## gaseous AlCl2(iPr-amd), name: dichloro(N,N'-diisopropylacetamidinato)aluminium
binary-encounter-Bethe (BEB) theory on Hartree-Fock orbitals with an ωB97M-V threshold results
remark: not checked against measurements
electron-impact total ionization cross section (TICS) at 10 eV: 0.256 Å²
electron-impact total ionization cross section (TICS) at 12 eV: 0.679 Å²
electron-impact total ionization cross section (TICS) at 15 eV: 3.20 Å²
electron-impact total ionization cross section (TICS) at 20 eV: 10.1 Å²
electron-impact total ionization cross section (TICS) at 30 eV: 20.5 Å²
electron-impact total ionization cross section (TICS) at 50 eV: 29.5 Å²

## gaseous Co(CF3)(CO)3, name: tricarbonyl(trifluoromethyl)cobalt
binary-encounter-Bethe (BEB) theory on Hartree-Fock orbitals with an ωB97M-V threshold results
remark: not checked against measurements; its ionization threshold is unsure; a ground state's spin is unsure
electron-impact total ionization cross section (TICS) at 10 eV: 0.107 Å²
electron-impact total ionization cross section (TICS) at 12 eV: 0.262 Å²
electron-impact total ionization cross section (TICS) at 15 eV: 0.699 Å²
electron-impact total ionization cross section (TICS) at 20 eV: 2.01 Å²
electron-impact total ionization cross section (TICS) at 30 eV: 6.35 Å²
electron-impact total ionization cross section (TICS) at 50 eV: 11.3 Å²

## gaseous PMe2(NHMe), name: dimethyl(methylamino)phosphine
binary-encounter-Bethe (BEB) theory on G0W0 levels//ωB97X-D3(BJ) results
remark: not checked against measurements
electron-impact total ionization cross section (TICS) at 10 eV: 0.421 Å²
electron-impact total ionization cross section (TICS) at 12 eV: 1.16 Å²
electron-impact total ionization cross section (TICS) at 15 eV: 2.74 Å²
electron-impact total ionization cross section (TICS) at 20 eV: 6.43 Å²
electron-impact total ionization cross section (TICS) at 30 eV: 11.6 Å²
electron-impact total ionization cross section (TICS) at 50 eV: 15.5 Å²

## gaseous SiMe2I2, name: diiododimethylsilane
binary-encounter-Bethe (BEB) theory on G0W0 levels//ωB97X-D3(BJ) results
remark: not checked against measurements
electron-impact total ionization cross section (TICS) at 10 eV: 0.192 Å²
electron-impact total ionization cross section (TICS) at 12 eV: 1.93 Å²
electron-impact total ionization cross section (TICS) at 15 eV: 5.18 Å²
electron-impact total ionization cross section (TICS) at 20 eV: 10.4 Å²
electron-impact total ionization cross section (TICS) at 30 eV: 16.7 Å²
electron-impact total ionization cross section (TICS) at 50 eV: 20.5 Å²

## gaseous VCl3(NHtBu), name: (tert-butylamido)trichlorovanadium
binary-encounter-Bethe (BEB) theory on Hartree-Fock orbitals with an ωB97M-V threshold results
remark: not checked against measurements; its ionization threshold is unsure
electron-impact total ionization cross section (TICS) at 10 eV: 0.0865 Å²
electron-impact total ionization cross section (TICS) at 12 eV: 0.350 Å²
electron-impact total ionization cross section (TICS) at 15 eV: 2.44 Å²
electron-impact total ionization cross section (TICS) at 20 eV: 7.54 Å²
electron-impact total ionization cross section (TICS) at 30 eV: 15.1 Å²
electron-impact total ionization cross section (TICS) at 50 eV: 21.8 Å²

## gaseous PtCl2(PMe3), name: dichloro(trimethylphosphine)platinum
binary-encounter-Bethe (BEB) theory on G0W0 levels//ωB97X-D3(BJ) results
remark: not checked against measurements
electron-impact total ionization cross section (TICS) at 10 eV: 0.496 Å²
electron-impact total ionization cross section (TICS) at 12 eV: 1.99 Å²
electron-impact total ionization cross section (TICS) at 15 eV: 5.39 Å²
electron-impact total ionization cross section (TICS) at 20 eV: 11.7 Å²
electron-impact total ionization cross section (TICS) at 30 eV: 20.2 Å²
electron-impact total ionization cross section (TICS) at 50 eV: 26.6 Å²

## gaseous GaMe2(hfac), name: (hexafluoroacetylacetonato)dimethylgallium
binary-encounter-Bethe (BEB) theory on G0W0 levels//ωB97X-D3(BJ) results
remark: not checked against measurements
electron-impact total ionization cross section (TICS) at 10 eV: 0.0215 Å²
electron-impact total ionization cross section (TICS) at 12 eV: 0.417 Å²
electron-impact total ionization cross section (TICS) at 15 eV: 1.74 Å²
electron-impact total ionization cross section (TICS) at 20 eV: 6.06 Å²
electron-impact total ionization cross section (TICS) at 30 eV: 14.3 Å²
electron-impact total ionization cross section (TICS) at 50 eV: 22.8 Å²

## gaseous Sn(OH)2, name: dihydroxotin
binary-encounter-Bethe (BEB) theory on G0W0 levels//ωB97X-D3(BJ) results
remark: not checked against measurements
electron-impact total ionization cross section (TICS) at 10 eV: 0.00990 Å²
electron-impact total ionization cross section (TICS) at 12 eV: 0.357 Å²
electron-impact total ionization cross section (TICS) at 15 eV: 1.42 Å²
electron-impact total ionization cross section (TICS) at 20 eV: 3.21 Å²
electron-impact total ionization cross section (TICS) at 30 eV: 5.61 Å²
electron-impact total ionization cross section (TICS) at 50 eV: 7.62 Å²

## gaseous IMe, name: 1,3-dimethylimidazol-2-ylidene
binary-encounter-Bethe (BEB) theory on G0W0 levels//ωB97X-D3(BJ) results
remark: not checked against measurements
electron-impact total ionization cross section (TICS) at 10 eV: 0.505 Å²
electron-impact total ionization cross section (TICS) at 12 eV: 1.42 Å²
electron-impact total ionization cross section (TICS) at 15 eV: 2.89 Å²
electron-impact total ionization cross section (TICS) at 20 eV: 6.33 Å²
electron-impact total ionization cross section (TICS) at 30 eV: 11.6 Å²
electron-impact total ionization cross section (TICS) at 50 eV: 16.0 Å²

## gaseous GeMe2(CF3), name: dimethyl(trifluoromethyl)germanium
binary-encounter-Bethe (BEB) theory on G0W0 levels//ωB97X-D3(BJ) results
remark: not checked against measurements
electron-impact total ionization cross section (TICS) at 10 eV: 0.176 Å²
electron-impact total ionization cross section (TICS) at 12 eV: 0.515 Å²
electron-impact total ionization cross section (TICS) at 15 eV: 1.39 Å²
electron-impact total ionization cross section (TICS) at 20 eV: 4.12 Å²
electron-impact total ionization cross section (TICS) at 30 eV: 8.74 Å²
electron-impact total ionization cross section (TICS) at 50 eV: 12.9 Å²

## gaseous Fe(CO)4(PF3), name: tetracarbonyl(trifluorophosphine)iron
binary-encounter-Bethe (BEB) theory on G0W0 levels//ωB97X-D3(BJ) results
remark: not checked against measurements
electron-impact total ionization cross section (TICS) at 10 eV: 0.240 Å²
electron-impact total ionization cross section (TICS) at 12 eV: 0.733 Å²
electron-impact total ionization cross section (TICS) at 15 eV: 1.49 Å²
electron-impact total ionization cross section (TICS) at 20 eV: 4.40 Å²
electron-impact total ionization cross section (TICS) at 30 eV: 10.8 Å²
electron-impact total ionization cross section (TICS) at 50 eV: 17.5 Å²

## gaseous PMe2(SiMe3), name: dimethyl(trimethylsilyl)phosphine
binary-encounter-Bethe (BEB) theory on Hartree-Fock orbitals with an ωB97M-V threshold results
remark: not checked against measurements
electron-impact total ionization cross section (TICS) at 10 eV: 0.622 Å²
electron-impact total ionization cross section (TICS) at 12 eV: 1.39 Å²
electron-impact total ionization cross section (TICS) at 15 eV: 3.30 Å²
electron-impact total ionization cross section (TICS) at 20 eV: 8.36 Å²
electron-impact total ionization cross section (TICS) at 30 eV: 15.4 Å²
electron-impact total ionization cross section (TICS) at 50 eV: 20.8 Å²